Simulation summary

Task: estimate the DFT (r2SCAN) result for a neutral Sb-on-Ge antisite in Zr5Ge2Sb (Fmmm) (32-atom cell).
Answer: mean density of states in a window of roughly ±0.4 eV centred on EF 0.778 states/eV per atom

Q: What does DFT (PBEsol) give for the neutral O vacancy in Sc3NbO (Pm-3m) (40-atom simulation cell, with respect to the elemental phases)?
A: The defect formation energy is 6.13 eV.

Task: estimate the DFT (PBEsol) result for ScGaN2(10-10) surface (R-3m) (film 3.6 angstroms in thickness).
Answer: γ_surf 1.79 J/m2

Task: estimate the DFT (r2SCAN) result for BaSrSbCl (R3m).
Answer: V/N 37.6 Å³/atom

Q: What does N12 give for a Rh-on-Sn substitution in chalcopyrite CdSnAs2 (1 in every 8 substituted) (remark: doubtful: it includes the strain energy of another functional's geometry)?
A: The substitution energy is 1.14 eV.

Task: estimate the DFT (r2SCAN) result for Pd5Ni(101) surface (P4/mmm) (film 7.9 angstroms in thickness).
Answer: average nearest-neighbour interatomic distance 2.616 Å, z_max − z_min of the slab's atomic positions 6.983 Å and separation of the closest pair of atoms 2.520 Å

Task: estimate the PBEsol+D3 result for ZnSiO3 (Ibam) (remark: doubtful: the cells may differ in a second way, such as a distortion that only some of them made, so their differences needn't come from the stated change).
Answer: calculated energy band gap 3.72 eV

Q: What does PBEsol+DMFT give for Nb substituting for Al in NiAs-type AlAs (P63/mmc) (1 in 36)?
A: The highest long-lived on-site d-electron moment in the paramagnetic (PM) phase is 0.359 Bohr magnetons and the largest instantaneous d-electron local moment is 1.752 Bohr magnetons.

Task: estimate the WC result for a neutral P-on-Ga antisite (site 1 of 3) in In4Ga3P3As4 (Cm) (42-atom simulation cell, with respect to the elemental phases) (remark: doubtful: it includes the strain energy of another functional's geometry).
Answer: defect formation energy 2.18 eV

Task: estimate the DFT (r2SCAN) result for Cd substituting for Ga (site 1 of 3) in GaAlAs2 (P3m1) (1 in 12) (remark: doubtful: the moment doesn't fit the electron count, so bands are partly filled on this k-mesh).
Answer: total spin magnetic moment of the cell 0.556 Bohr magnetons and maximum local spin moment 0.069 Bohr magnetons

Q: What does DFT-LDA give for CaY2O2(100) surface (I4/mmm) (film 9.7 angstroms in thickness)?
A: The work function Φ is 2.65 eV.

Task: estimate the HISS result for the (10-10) surface of BaPd2Ga (P63/mmc) (7.6 Å film).
Answer: calculated energy band gap 0.00 eV